Simulation summary

[PBEsol + Landauer transport] the CsCl-type IrAl(110) / 7.9 F atoms per nm² / CsCl-type IrAl(110) junction, listed from the bottom up, close-packed rows parallel (remark: the same calculation in r2SCAN missed its lab check on sharp joins of pure metals; an idealized interface; a lower structure may exist): RA = 10.9 fΩ m², mean electron reflectivity = 77.7 %, Landauer conductance per unit area = 0.07152 ×10¹⁵ S/m²
[LAK + Landauer transport] Σ27 (115)[1-10] symmetric tilt grain boundary in fcc Cu (remark: the same calculation in r2SCAN missed its lab check; may depend on the cell's size; the boundary changed form in its last relaxation): RA = 0.124 fΩ m², mean electron reflectivity = 12.3 %, Landauer conductance per unit area = 0.9885 ×10¹⁵ S/m²
[LAK + Landauer transport] the bcc W(001) / 14.9 O atoms per nm² / bcc W(001) junction, listed from the bottom up, close-packed rows parallel (remark: the same calculation in r2SCAN missed its lab check on sharp joins of pure metals; an idealized interface): RA = 4.28 fΩ m², mean electron reflectivity = 76.8 %, Landauer conductance per unit area = 0.1797 ×10¹⁵ S/m²
[PBEsol + Landauer transport] the Σ51 (117)[1-10] symmetric tilt grain boundary in fluorite CoSi2 (remark: the same calculation in r2SCAN missed its lab check on pure metals' clean boundaries; may depend on the cell's size): RA = 1.88 fΩ m², mean electron reflectivity = 60.3 %, Landauer conductance per unit area = 0.3205 ×10¹⁵ S/m²
[r2SCAN + Landauer transport] Σ31 (7-32)[11-2] symmetric tilt grain boundary in bcc Ta (remark: this method missed its lab check): RA = 0.643 fΩ m², mean electron reflectivity = 52.8 %, Landauer conductance per unit area = 0.8210 ×10¹⁵ S/m²
[PBEsol + Landauer transport] asymmetrical 33° grain boundary (-1 -4 5 14)/(-1 -5 6 13) of hcp Ru (remark: the same calculation in r2SCAN missed its lab check): RA = 0.684 fΩ m², 1 − T̄ for electrons incident from the (-1 -4 5 14) grain (T̄ = mean transmission probability) = 54.3 %, 1 − T̄ for electrons incident from the (-1 -5 6 13) grain (T̄ = mean transmission probability) = 54.6 %, Landauer conductance per unit area = 0.7963 ×10¹⁵ S/m²
[LAK + Landauer transport] the Σ73 (830)[001] symmetric tilt grain boundary in fcc Ir (remark: the same calculation in r2SCAN missed its lab check): RA = 0.783 fΩ m², mean electron reflectivity = 61.3 %, Landauer conductance per unit area = 0.7820 ×10¹⁵ S/m²
[PBEsol + Landauer transport] the Σ13 (510)[001] symmetric tilt grain boundary in bcc Mo (remark: the same calculation in r2SCAN missed its lab check): RA = 0.560 fΩ m², mean electron reflectivity = 41.6 %, Landauer conductance per unit area = 0.7425 ×10¹⁵ S/m²
[r2SCAN + Landauer transport] the CsCl-type RuSi(110) / 6.7 F atoms per nm² / CsCl-type RuSi(110) junction, listed from the bottom up, close-packed rows parallel (remark: this method missed its lab check on sharp joins of pure metals; an idealized interface; a lower structure may exist): RA = 6.95 fΩ m², mean electron reflectivity = 74.7 %, Landauer conductance per unit area = 0.1075 ×10¹⁵ S/m²
[PBEsol + Landauer transport] C11b MoSi2 (-1 1 -10)/(1 0 1) 56° asymmetric grain boundary (remark: the same calculation in r2SCAN missed its lab check on pure metals' clean boundaries; a form of nearly equal energy has another resistance; sensitive to the cell, as the crystal has few channels): RA = 18.2 fΩ m², 1 − T̄ for electrons incident from the (-1 1 -10) grain (T̄ = mean transmission probability) = 73.6 %, 1 − T̄ for electrons incident from the (1 0 1) grain (T̄ = mean transmission probability) = 71.4 %, Landauer conductance per unit area = 0.03985 ×10¹⁵ S/m²
[LAK + Landauer transport] the (42-61) twin boundary in WC-type WC (remark: the same calculation in r2SCAN missed its lab check on pure metals' clean boundaries; a lower structure may exist): RA = 11.0 fΩ m², mean electron reflectivity = 69.2 %, Landauer conductance per unit area = 0.06269 ×10¹⁵ S/m²
[r2SCAN + Landauer transport] bcc W(110) / 4 atomic planes of bcc Ta(110) / fcc Cu(111) junction, listed from the bottom up, matched at 7:7:9 surface cells, strained by up to 3.8%, each crystal's close-packed rows turned from the last one's by 0° then 6° (remark: this method missed its lab check on sharp joins of pure metals; an idealized interface): RA = 3.60 fΩ m², mean electron reflection probability for incidence from the lower W = 73.0 %, mean electron reflectance for downward incidence from the upper Cu = 80.8 %, Landauer conductance per unit area = 0.2134 ×10¹⁵ S/m²
[PBEsol + Landauer transport] asymmetric 61.9° grain boundary (1 -5 5)/(-7 -1 1) (Σ17) in fcc Rh (remark: the same calculation in r2SCAN missed its lab check): RA = 0.345 fΩ m², 1 − T̄ for electrons incident from the (1 -5 5) grain (T̄ = mean transmission probability) = 43.7 %, 1 − T̄ for electrons incident from the (-7 -1 1) grain (T̄ = mean transmission probability) = 45.2 %, Landauer conductance per unit area = 1.288 ×10¹⁵ S/m²
[LDA + Landauer transport] bcc Mo(110) / D022 Al3V(112) junction, listed from the bottom up, matched at 11:3 surface cells, strained by up to 0.7%, each crystal's close-packed rows turned from the last one's by 18° (remark: the same calculation in r2SCAN missed its lab check on sharp joins of pure metals; an idealized interface; sensitive to the cell, as the crystal has few channels; its magnetic state is unsure): RA = 8.79 fΩ m², mean electron reflection probability for incidence from the lower Mo = 94.0 %, mean electron reflection probability for incidence from the upper Al3V = 33.8 %, Landauer conductance per unit area = 0.07270 ×10¹⁵ S/m²
[LAK + Landauer transport] the fcc Cu(111) / Al4-terminated Pnma Al3Ni(011) junction, listed from the bottom up, matched at 20:2 surface cells, strained by up to 2.1%, each crystal's close-packed rows turned from the last one's by 7° (remark: the same calculation in r2SCAN missed its lab check on sharp joins of pure metals; an idealized interface): RA = 1.29 fΩ m², mean electron reflection probability for incidence from the lower Cu = 67.7 %, mean electron reflection probability for incidence from the upper Al3Ni = 25.0 %, Landauer conductance per unit area = 0.3599 ×10¹⁵ S/m²
[PBEsol + Landauer transport] fcc Cu(111) / fluorite AuAl2(110) junction, listed from the bottom up, matched at 14:3 surface cells, strained by up to 1.5%, each crystal's close-packed rows turned from the last one's by 4° (remark: the same calculation in r2SCAN missed its lab check on sharp joins of pure metals; an idealized interface): RA = 0.640 fΩ m², mean electron reflection probability for incidence from the lower Cu = 49.8 %, mean electron reflection probability for incidence from the upper AuAl2 = 22.0 %, Landauer conductance per unit area = 0.5606 ×10¹⁵ S/m²
[LAK + Landauer transport] TiSi2 (C54) (110) twin boundary, with a the shortest axis and c the longest (remark: the same calculation in r2SCAN missed its lab check on pure metals' clean boundaries; a lower structure may exist): RA = 1.78 fΩ m², mean electron reflectivity = 54.1 %, Landauer conductance per unit area = 0.3028 ×10¹⁵ S/m²
[r2SCAN + Landauer transport] Mo(110)/W2C/Mo(110) heterostructure with bcc Mo and a melt-and-quench W2C layer of about 10 Å, mean of 3 small samples, listed from the bottom up, close-packed rows parallel (remark: this method missed its lab check on sharp joins of pure metals; a learned potential made the glass; the film has reacted with the leads): RA = 2.70 fΩ m²
[r2SCAN + Landauer transport] Σ51 (551)[1-10] symmetric tilt grain boundary in CsCl-type RhAl (remark: this method missed its lab check on pure metals' clean boundaries): RA = 2.89 fΩ m², mean electron reflectivity = 54.6 %, Landauer conductance per unit area = 0.1887 ×10¹⁵ S/m²
[PBEsol + Landauer transport] asymmetric tilt GB with tilt axis [110], misorientation angle 34.3° and boundary planes (-6 6 5) and (1 -1 -3) in CsCl-type NiAl (remark: the same calculation in r2SCAN missed its lab check on pure metals' clean boundaries; a lower structure may exist): RA = 0.848 fΩ m², 1 − T̄ for electrons incident from the (-6 6 5) grain (T̄ = mean transmission probability) = 48.4 %, 1 − T̄ for electrons incident from the (1 -1 -3) grain (T̄ = mean transmission probability) = 45.8 %, Landauer conductance per unit area = 0.5554 ×10¹⁵ S/m²
[PBEsol + Landauer transport] the fcc Cu(111) / Ta-terminated CuAl2-type Ta2Si(110) junction, listed from the bottom up, matched at 4:1 surface cells, strained by up to 0.2%, each crystal's close-packed rows turned from the last one's by 29° (remark: the same calculation in r2SCAN missed its lab check on sharp joins of pure metals; an idealized interface; a lower structure may exist): RA = 3.25 fΩ m², mean electron reflection probability for incidence from the lower Cu = 81.7 %, mean electron reflection probability for incidence from the upper Ta2Si = 50.8 %, Landauer conductance per unit area = 0.2036 ×10¹⁵ S/m²
[r2SCAN + Landauer transport] Σ21 (541)[-111] symmetric tilt grain boundary in fcc Ag (remark: this method missed its lab check): RA = 0.102 fΩ m², mean electron reflectivity = 8.44 %, Landauer conductance per unit area = 0.8233 ×10¹⁵ S/m²
[PBEsol + Landauer transport] Σ25 (430)[001] symmetric tilt grain boundary in fcc Al (remark: the same calculation in r2SCAN missed its lab check): RA = 0.292 fΩ m², mean electron reflectivity = 29.9 %, Landauer conductance per unit area = 1.025 ×10¹⁵ S/m²
[PBEsol + Landauer transport] the Σ15 (5-12)[11-2] symmetric tilt grain boundary in bcc Nb (remark: the same calculation in r2SCAN missed its lab check): RA = 0.573 fΩ m², mean electron reflectivity = 52.4 %, Landauer conductance per unit area = 0.9156 ×10¹⁵ S/m²
[PBEsol + Landauer transport] junction of one Al-terminated and one Al2-terminated θ-CuAl2(110) electrode separated by a layer of C with an areal density of 11.5 atoms nm⁻², listed from the bottom up, close-packed rows parallel (remark: the same calculation in r2SCAN missed its lab check on sharp joins of pure metals; an idealized interface; may not be converged; a lower structure may exist): RA = 2.50 fΩ m², mean electron reflectivity = 69.8 %, Landauer conductance per unit area = 0.2787 ×10¹⁵ S/m²
[r2SCAN + Landauer transport] the fcc Cu(001) / fcc Rh(001) junction, listed from the bottom up, coherent, strained by up to 3.1%, close-packed rows parallel (remark: this method missed its lab check; an idealized interface): RA = 0.500 fΩ m², mean electron reflection probability for incidence from the lower Cu = 20.8 %, mean electron reflectance for downward incidence from the upper Rh = 65.5 %, Landauer conductance per unit area = 0.8620 ×10¹⁵ S/m²